Computed values

With DFT (PBEsol), we obtain for Ta2VC2Si (space group I4mm) a volume per atom of 12.8 Å3/atom.
With DFT (PBEsol), we obtain for NiNbP2 (space group P63/mmc) (on the lattice of NiMoP2) a resistivity ρ at 300 K of 13.2 μΩ·cm.
Calculations on InHCl (space group I4/mmm) with HISS yield a calculated min. direct gap of 3.789 eV.
Calculations on Li3SbSeS3 (space group Cm) with DFT (PBEsol) yield a v_t (polycrystal) of 1.951 km/s and a θ_D from elastic constants of 232.0 K.
Calculations on TiTa3Nb2C6 (space group P3m1) with revTPSS yield a density of states within about 0.4 eV of the Fermi energy of 0.323 states/eV per atom.
With DFT (PBEsol), we obtain for La2Pt2Hg (space group Immm) (remark: without LO-TO splitting) a top zone-centre optical mode of 145 1/cm.
With DFT (PBEsol), we obtain for Mg3Rh2CuIn3 (space group P-62m) (remark: without LO-TO splitting) a top zone-centre optical mode of 276 1/cm.
Calculations on W8AlB3 (space group P422) with PET-OMat-S (machine-learned potential) yield a polycrystalline shear modulus in the Voigt-Reuss-Hill approximation of 133.8 GPa, a VRH-averaged elastic modulus E of 347.6 GPa, a highest Gamma-point phonon wavenumber of the calculated cell of 567.4 1/cm, a ν_VRH of 0.299, a longitudinal wave speed c_L in a polycrystal of 5.387 km/s and a v_t (polycrystal) of 2.887 km/s.
With DFT-LDA, we obtain for Zr2CuAs4 (space group P-4m2) a density of states within about 0.2 eV of the Fermi energy of 0.258 states/eV per atom, a polycrystalline shear modulus in the Voigt-Reuss-Hill approximation of 59.19 GPa, a VRH-averaged elastic modulus E of 153.6 GPa, an elastic modulus C11 of 211.5 GPa, an elastic modulus C12 of 97.34 GPa and an elastic modulus C13 of 98.55 GPa.
Calculations on RaTiO3 (space group Pm-3m) with r2SCAN+D3(BJ)-ATM yield a calculated E_g of 2.06 eV.
Calculations on Be3ZnSeTe3 (space group Pm) (-1% biaxial strain in the (100) plane) with PET-OMAD-S (machine-learned potential) yield a volume per atom of 21.9 Å3/atom.
With DFT-LDA, we obtain for In4NAs2Sb (space group I-4) a heat of formation of -0.07 eV per atom.
Calculations on Zr4PdPtSi4 (space group C2/m) with BEEF-vdW yield a heat of formation of -0.96 eV per atom.
With r2SCAN meta-GGA, we obtain for Ti2ZnAl3 (space group P63/mmc) (on the lattice of Sc2ZnAl3) a phonon-limited basal-plane resistivity at 300 K of 60.92 μΩ·cm, a c-axis ρ_e-ph at 300 K of 52.52 μΩ·cm, an EPC constant λ of 0.303 and an electron mean free path at 300 K of 4.586 nm.
Calculations on NbMn4Mg (space group F-43m) with MACE-MPA-0 (machine-learned potential) yield a heat of formation of -0.04 eV per atom.
With HSE12, we obtain for Ti2Au2CuZnAl2 (space group P-4m2) a volume per atom of 15.4 Å3/atom.